Calculated properties

DFT (PBEsol) gives CHf3N3Ti [Pmmm, No. 47] a θD from the mean sound velocity of 590.4 K.
DFT (PBEsol) predicts that BaMgPF [P4/nmm] has a frequency of the lowest Γ-point optical mode (negative values denote imaginary frequencies) of 78.98 cm^-1, a mean high-frequency relative permittivity of 5.766, a polarization-averaged long-wavelength refractive index of 2.401 and a birefringence (ne − no) of -0.342.
HSE06+D3(BJ) predicts that S3Sn2Te [Pm, No. 6] has a mean atomic volume of 24.4 A^3/atom.
PET-OMat-S (machine-learned potential) gives InGaAl4P2Bi4 [Cm] a Hill shear modulus of 25.87 GPa, a Hill-averaged Young's modulus of 65.28 GPa, a Poisson's ratio (Hill) of 0.262, an isotropic aggregate VP of 3.800 km s⁻¹, a vt (polycrystal) of 2.159 km s⁻¹ and a θD from the mean sound velocity of 230.8 K.
Experiment gives unstrained Y2C (R-3m) a band gap of 0 eV (metallic, no gap). DFT (PBEsol) predicts that Y2C electride [R-3m] (-0.8% biaxial strain in the (0001) plane) has a calculated electronic band gap of 0.00 eV.
r2SCAN meta-GGA predicts that AgBO4Si [I-4, No. 82] has a calculated direct band gap of 3.506 eV.
SevenNet-0 (machine-learned potential) predicts that BaSi2 (barium silicide) [P6/mmm, No. 191] (biaxial ε∥ = -2%, (11-20) plane) has a frequency of the lowest Γ-point optical mode (negative values denote imaginary frequencies) of 11.87 cm^-1.
DFT (PBEsol) predicts that MgZn3Se4 [P3m1] has a directionally averaged hole effective mass (harmonic mean) of 0.295 m_e, a Hill shear modulus of 23.34 GPa, a Hill-averaged Young's modulus of 61.93 GPa, a C11 of 93.88 GPa and a C12 of 46.00 GPa.